Computed values

When a substitutional Ga impurity at the Si site (Ga_Si) in beta-Si3N4 [P63/m, no. 176] (charge 0, spin 1/2, about Cs symmetry, nucleus: N with 2 Si at 1.77 Å and 1 Ga at 1.95 Å, with the most spin) is calculated with DFT-HSE06, the nitrogen-14 hyperfine interaction tensor eigenvalue closest to zero is -7.68 MHz, the ¹⁴N HFC principal value Aii (second largest in magnitude) is -8.23 MHz, the largest-magnitude principal component of the nitrogen-14 hyperfine interaction is 97.0 MHz and the core-polarization contribution to the ¹⁴N isotropic hyperfine coupling constant is -35.0 MHz.